DFT results

AM05 predicts that rhombohedral Bi₂FeO₆Sc in R3, No. 146 (1 + 1 superlattice) has a V/N of 13.1 A^3/atom.
MACE-MPA-0 (machine-learned potential) predicts that monoclinic GeNbSi₃Ta₂Zr in Pm, No. 6 (1 + 1 superlattice) has a θ_D from elastic constants of 355.4 K.
DFT-PBE predicts that tetragonal AlAsHf₂Te₂ in P-4m2, No. 115 has a ΔH_f of -0.71 eV atom⁻¹.
DFT-PBE predicts that monoclinic Cd₂O₈SSe in C2/m, No. 12 (2 + 2 superlattice) has a ΔH_f of -1.11 eV atom⁻¹.
DFT-PBEsol predicts that tetragonal CrFe in P4/mmm, No. 123 (3 + 3 superlattice) has a ΔH_f of 0.03 eV atom⁻¹.
DFT-PBEsol predicts that ScAlB2N4 in P3m1 (1 + 1 superlattice) has a m_e* of 1.15 m_0.
DFT-PBE predicts that GaBIn2P4 in P-4m2 (2 + 2 superlattice) has a reciprocal of the direction-averaged inverse hole effective mass of 0.168 m_0.
DFT-PBEsol predicts that Ga2AlInAs2Sb2 in Pm (2 + 2 superlattice) has a ρ of 5.199 g/cm3, a mean distance to the closest neighbouring atom of 2.523 Å, a unit-cell parameter a of 8.491 Å, a b-axis length of 4.243 Å, a length of lattice vector c of 11.96 Å and a lattice parameter β (conventional cell) of 90.06 deg.
DFT-PBEsol gives Nb3Hg in Pm-3n a ρ of 11.14 g/cm3, a mean distance to the closest neighbouring atom of 2.691 Å, a unit-cell parameter a of 5.229 Å and a mean interatomic distance between niobium and its 14 nearest neighbouring atoms of 3.038 Å.
r²SCAN+D3(BJ) gives a two-dimensional crystal of gallium(II) selenide (two layers, parallel, Se over Ga) a computed band gap of 2.08 eV.
DFT-PBE gives tetragonal GaLaPd₂Sb in P4/nmm, No. 129 (1 + 1 superlattice) a ΔH_f of -0.90 eV atom⁻¹.
DFT-PBEsol gives trigonal CdSeTeZn in P3m1, No. 156 (4 + 4 superlattice) a ΔH_f of -0.46 eV atom⁻¹.